DFT results

[DFT-PBEsol] Pt3Sc2Si2 (Pbam): spin polarisation of the current, negative for the minority spin = 0.0 %